According to DFT-r2SCAN, orthorhombic Co3Mn2Si in Cmmm has a theoretical density of 7.81 g/cm³, an energy relative to competing phases of 58 meV/atom, a cohesive energy of the solid of 4.55 eV per atom and a DOS at the Fermi level of 0.41 per eV per atom.
At the DFT-r2SCAN level, orthorhombic PtCaGe in Pnma shows a theoretical density of 8.69 g/cm³, an energy relative to competing phases of -20 meV/atom, a cohesive energy of the solid of 4.86 eV per atom and a DOS at the Fermi level of 0.41 per eV per atom.
According to DFT-r2SCAN, Ti2GaC MAX phase in P63/mmc has a theoretical density of 5.41 g/cm³, an energy relative to competing phases of -18 meV/atom, a cohesive energy of the solid of 5.81 eV per atom and a DOS at the Fermi level of 0.31 per eV per atom.
At the DFT-r2SCAN level, orthorhombic Ga2Ir in Cmcm shows a theoretical density of 12.00 g/cm³, an energy relative to competing phases of -2 meV/atom, a cohesive energy of the solid of 4.77 eV per atom and a DOS at the Fermi level of 0.17 per eV per atom.
In the lab, CoWB (Pnma) shows a density of 13.69 g/cm³. According to DFT-r2SCAN, orthorhombic CoWB in Pnma has a theoretical density of 13.92 g/cm³, an energy relative to competing phases of -16 meV/atom, a cohesive energy of the solid of 6.67 eV per atom and a DOS at the Fermi level of 0.20 per eV per atom.
At the DFT-r2SCAN level, tetragonal CoFeMn6 in P4/mmm shows a theoretical density of 7.24 g/cm³, an energy relative to competing phases of 59 meV/atom, a cohesive energy of the solid of 3.62 eV per atom and a DOS at the Fermi level of 0.35 per eV per atom.
In the lab, CuY3GeSe7 (P63) shows a density of 5.773 g/cm³ (hexagonal, calculated from X-ray cell). According to DFT-r2SCAN, hexagonal CuY3GeSe7 in P63 has a theoretical density of 5.63 g/cm³, an energy relative to competing phases of 11 meV/atom and a cohesive energy of the solid of 4.64 eV per atom.
According to r²SCAN+D4, orthorhombic ScAsTe in Pnma has a theoretical density of 6.17 g/cm³ and an energy relative to competing phases of 30 meV/atom.
At the r²SCAN+U level, rhombohedral TiScO3 in R-3 shows a theoretical density of 4.17 g/cm³ and an energy relative to competing phases of 33 meV/atom.
According to DFT-r2SCAN, cubic Sc4C3 in I-43d has a theoretical density of 3.84 g/cm³, an energy relative to competing phases of -46 meV/atom and a cohesive energy of the solid of 6.21 eV per atom.
According to DFT-r2SCAN, orthorhombic PtSc2 in Pnma has a theoretical density of 7.76 g/cm³, an energy relative to competing phases of -57 meV/atom, a cohesive energy of the solid of 5.62 eV per atom and a DOS at the Fermi level of 0.96 per eV per atom.
At the DFT-r2SCAN level, chalcopyrite BeSiAs2 shows a theoretical density of 4.10 g/cm³, an energy relative to competing phases of -118 meV/atom and a cohesive energy of the solid of 3.85 eV per atom.
According to r²SCAN+rVV10, orthorhombic PdSbO4 in Cmmm has a theoretical density of 7.02 g/cm³, an energy relative to competing phases of 33 meV/atom, a cohesive energy of the solid of 4.16 eV per atom and a DOS at the Fermi level of 0.18 per eV per atom.
At the DFT-r2SCAN level, orthorhombic AlPtDy in Pnma shows a theoretical density of 10.94 g/cm³, an energy relative to competing phases of -71 meV/atom and a DOS at the Fermi level of 0.44 per eV per atom.
At the DFT-r2SCAN level, trigonal Bi2HgCa3 in P-3m1 shows a theoretical density of 6.70 g/cm³, an energy relative to competing phases of 21 meV/atom, a cohesive energy of the solid of 2.76 eV per atom and a DOS at the Fermi level of 0.00 per eV per atom.
According to r²SCAN+rVV10, tetragonal Ag4LiF5 in I4 has a theoretical density of 7.16 g/cm³, an energy relative to competing phases of 18 meV/atom and a cohesive energy of the solid of 3.43 eV per atom.
According to DFT-r2SCAN, orthorhombic In2PtBa in Cmcm has a theoretical density of 8.61 g/cm³, an energy relative to competing phases of -21 meV/atom, a cohesive energy of the solid of 3.90 eV per atom and a DOS at the Fermi level of 0.41 per eV per atom.
According to DFT-r2SCAN, Mg2NbN3 in P21/c has a theoretical density of 4.83 g/cm³, an energy relative to competing phases of 11 meV/atom and a cohesive energy of the solid of 5.27 eV per atom.
At the DFT-r2SCAN level, orthorhombic ZnBa2As2 in Ibam shows a theoretical density of 5.29 g/cm³, an energy relative to competing phases of -65 meV/atom and a cohesive energy of the solid of 3.42 eV per atom.
According to DFT-r2SCAN, monoclinic Au2Y5 in C2/c has a theoretical density of 7.02 g/cm³, an energy relative to competing phases of 28 meV/atom, a cohesive energy of the solid of 4.50 eV per atom and a DOS at the Fermi level of 0.84 per eV per atom.
At the DFT-r2SCAN level, orthorhombic Cu6Pm5 in Cmmm shows a theoretical density of 7.56 g/cm³, an energy relative to competing phases of 21 meV/atom and a DOS at the Fermi level of 0.72 per eV per atom.
According to DFT-r2SCAN, orthorhombic CrThB4 in Pbam has a theoretical density of 8.43 g/cm³, an energy relative to competing phases of -17 meV/atom, a cohesive energy of the solid of 6.27 eV per atom and a DOS at the Fermi level of 0.22 per eV per atom.
At the r²SCAN+rVV10 level, Cu2CdSiTe2S2 in Fmm2 shows a theoretical density of 5.31 g/cm³, an energy relative to competing phases of 73 meV/atom and a cohesive energy of the solid of 3.55 eV per atom.
At the DFT-r2SCAN level, TbPtGe2 in Immm shows a theoretical density of 10.72 g/cm³, an energy relative to competing phases of -17 meV/atom and a DOS at the Fermi level of 0.27 per eV per atom.